DFT results

amorphous Ga-Zn-O with Ga:Zn = 1:1, Zn atom (bonded to 4 O; 2.93 Å from the defect) at interstitial H (charge -1; as a hydroxyl; nearest metals Zn at 2.5 Å, Ga at 2.6 Å, Ga at 2.6 Å, Zn at 2.7 Å and Zn at 2.9 Å) | r2SCAN (remark: such values missed their lab check; a learned potential made the glass; metals trap two of the electrons) | ⁶⁷Zn quadrupole coupling constant (C_Q) -20.1 MHz | quadrupolar asymmetry parameter η_Q 0.86
amorphous In-Zn-O with In:Zn = 1:5, Zn atom (bonded to 5 O at 1.95 to 2.23 Å), melt-quench model no. 4, without defects | r2SCAN (remark: such values missed their lab check; a learned potential made the glass) | ⁶⁷Zn quadrupole coupling constant (C_Q) 6.2 MHz | quadrupolar asymmetry parameter η_Q 0.50
amorphous In-Zn oxide (In:Zn = 1:3), Zn atom (bonded to 4 O; 3.68 Å from the defect) at an O vacancy (charge +2; the missing O was bonded to 2 In and 2 Zn; nearest metals In at 2.4 Å, In at 2.5 Å, Zn at 2.5 Å, Zn at 2.9 Å and Zn at 2.9 Å) | LAK on r2SCAN geometries (remark: such values missed their lab check; a learned potential made the glass; the sign means little, as η is near 1) | ⁶⁷Zn quadrupole coupling constant (C_Q) 10.9 MHz
amorphous In-Zn-O with In:Zn = 2:1, Zn atom (bonded to 4 O; 3.67 Å from the defect) at interstitial H (charge +1; as a hydroxyl; nearest metals Zn at 2.3 Å, In at 2.6 Å, In at 2.7 Å, In at 2.7 Å and In at 2.8 Å) | HSE06 on r2SCAN geometries (remark: such values missed their lab check; a learned potential made the glass; the structure isn't a minimum in HSE06) | ⁶⁷Zn quadrupole coupling constant (C_Q) -24.7 MHz
amorphous indium gallium zinc oxide with an atomic ratio of In:Ga:Zn = 1:3:6, Zn atom (with a share of the trapped electrons; neighbours O at 1.91 and 1.91 Å; nearest metal Ga at 2.45 Å; 1.52 Å from the defect) at an O vacancy (charge 0; the missing O was bonded to 1 Ga and 3 Zn; nearest metals Zn at 1.5 Å, Ga at 1.6 Å, Zn at 2.0 Å, Zn at 2.7 Å and Zn at 3.5 Å) | r2SCAN (remark: such values missed their lab check; a learned potential made the glass) | ⁶⁷Zn quadrupole coupling constant (C_Q) 50.0 MHz | quadrupolar asymmetry parameter η_Q 0.28
amorphous Ga-Zn-O with Ga:Zn = 1:2, Zn atom (neighbours O at 1.89, 1.97, 2.01 and 2.02 Å; nearest metal Zn at 2.80 Å; 3.1 Å from the defect) at interstitial H (charge +1; as a hydroxyl; nearest metals Ga at 2.4 Å, Zn at 2.4 Å, Zn at 2.5 Å, Zn at 2.9 Å and Zn at 3.0 Å) | r2SCAN (remark: such values missed their lab check; a learned potential made the glass; includes a lasting rearrangement of the glass) | ⁶⁷Zn quadrupole coupling constant (C_Q) -21.5 MHz | quadrupolar asymmetry parameter η_Q 0.86
amorphous indium gallium zinc oxide with an atomic ratio of In:Ga:Zn = 2:1:3, Zn atom (bonded to 4 O; 3.32 Å from the defect) at interstitial H (charge +1; as a hydroxyl; nearest metals Zn at 2.3 Å, Ga at 2.5 Å, Ga at 2.6 Å, In at 2.6 Å and In at 2.9 Å) | HSE06 on r2SCAN geometries (remark: such values missed their lab check; a learned potential made the glass; the sign means little, as η is near 1) | ⁶⁷Zn quadrupole coupling constant (C_Q) 20.3 MHz
amorphous In-Zn-O with In:Zn = 1:2, Zn atom (bonded to 4 O; 2.46 Å from the defect) at an O vacancy holding two H (charge +2; as one H on metal and a hydroxyl; the missing O was bonded to 2 In and 1 Zn; nearest metals Zn at 1.9 Å, In at 2.0 Å, In at 2.0 Å, In at 3.2 Å and Zn at 3.9 Å) | HSE06 on r2SCAN geometries (remark: such values missed their lab check; a learned potential made the glass) | ⁶⁷Zn quadrupole coupling constant (C_Q) -23.4 MHz
amorphous indium gallium zinc oxide with an atomic ratio of In:Ga:Zn = 5:1:3, Zn atom (bonded to 4 O; 2.75 Å from the defect) at an O vacancy (charge +2; the missing O was bonded to 2 In and 2 Zn; nearest metals In at 2.1 Å, Zn at 2.4 Å, In at 2.5 Å, Zn at 2.7 Å and Zn at 2.9 Å) | LAK on r2SCAN geometries (remark: such values missed their lab check; a learned potential made the glass; includes a lasting rearrangement of the glass) | ⁶⁷Zn quadrupole coupling constant (C_Q) 29.8 MHz
amorphous indium gallium zinc oxide with an atomic ratio of In:Ga:Zn = 1:1:4, Zn atom (bonded to 4 O; 3.32 Å from the defect) at interstitial H (charge -1; as H on metal; nearest metals Zn at 1.9 Å, In at 1.9 Å, Zn at 2.2 Å, Zn at 2.5 Å and Zn at 3.2 Å) | r2SCAN (remark: such values missed their lab check; a learned potential made the glass; usually not the lowest form at this charge; includes a lasting rearrangement of the glass) | ⁶⁷Zn quadrupole coupling constant (C_Q) 13.4 MHz | quadrupolar asymmetry parameter η_Q 0.64
amorphous indium gallium zinc oxide with an atomic ratio of In:Ga:Zn = 1:2:1, Zn atom (bonded to 4 O; to 5 O without the defect; 3.24 Å from the defect) at an O vacancy (charge 0; the missing O was bonded to 1 In and 2 Ga; nearest metals Ga at 1.5 Å, Ga at 1.8 Å, In at 2.9 Å, In at 2.9 Å and Zn at 3.2 Å) | LAK on r2SCAN geometries (remark: such values missed their lab check; a learned potential made the glass) | ⁶⁷Zn quadrupole coupling constant (C_Q) 17.3 MHz
amorphous In-Zn-O with In:Zn = 5:1, Zn atom (bonded to 4 O; 3.19 Å from the defect) at an O vacancy (charge +2; the missing O was bonded to 2 In and 1 Zn; nearest metals Zn at 2.3 Å, In at 2.3 Å, In at 2.5 Å, Zn at 3.0 Å and Zn at 3.1 Å) | LAK on r2SCAN geometries (remark: such values missed their lab check; a learned potential made the glass) | ⁶⁷Zn quadrupole coupling constant (C_Q) 14.4 MHz